1. trigonal NbWSSe3 (P3m1): GFN1-xTB (tight binding) (remark: doubtful: it relaxed to a cell whose proportions differ from the given one's by over 8%) average volume per atom 17.8 Å3/atom